Simulation summary

According to HSE06, a (010)-oriented monoclinic In3BiSe surface in P2_1/m (slab thickness = 8.9 Å) has a calculated band gap of 0.48 eV. According to LDA, a (11-20)-oriented rhombohedral Ni2CuAl2 surface in R3m (slab thickness = 8.0 Å) (remark: doubtful: it includes the strain energy of another functional's geometry) has a surface energy σ of 1.89 J/m². According to r2SCAN+D4, rhombohedral Ga2AlBAs4 in R3m has a calculated band gap of 0.40 eV. According to r2SCAN+SOC, neutral interstitial C in rhombohedral ScZr4Se8 in R-3m (supercell of 26 atoms) has a density of states within about 0.4 eV of the Fermi energy of 0.305 states/eV per atom. At the r²SCAN level, a neutral As vacancy (site 2 of 2) in Y4BiAs2Se in P2/m (32-atom cell, from the pure elements) shows a formation enthalpy of 4.45 eV. At the MACE-MPA-0 (machine-learned potential) level, tetragonal Fe12Ga2SiGe in I4/mmm shows a bulk elastic modulus of 182 GPa. According to LAK, a (110)-oriented CsCl-type KF surface (slab thickness = 11.2 Å) (remark: doubtful: it includes the strain energy of another functional's geometry) has a surface energy σ of 0.45 J/m². At the r²SCAN level, a P dopant on a S site (site 2 of 4) in trigonal SnBi4S7 in P-3m1 (on 1 of 21 sublattice sites) (remark: doubtful: it includes the strain energy of another functional's geometry) shows a substitution energy E_sub of 1.59 eV. According to r2SCAN+D3(BJ), a neutral N monovacancy in rhombohedral Sc8CN3S3 in R-3m (30-atom simulation cell, with respect to the elemental phases) (remark: doubtful: it includes the strain energy of another functional's geometry) has a formation enthalpy of 4.85 eV. At the r2SCAN+rVV10 level, a neutral Ga-on-Rh antisite in LiRh4GaO8 in F-43m (56-atom cell, from the pure elements) shows a formation enthalpy of -3.17 eV. According to r2SCAN+D3(BJ), Ti substituting for Ta (site 1 of 2) in Ta3V2CN4 in P-6m2 (1 in 12) has a density of states within about 0.4 eV of the Fermi energy of 0.436 states/eV per atom. According to r2SCAN+SOC, a (110)-oriented tetragonal Ru3RhAl4 surface in P4/mmm (slab thickness = 6.3 Å) (remark: doubtful: it includes the strain energy of another functional's geometry) has a surface energy σ of 2.40 J/m².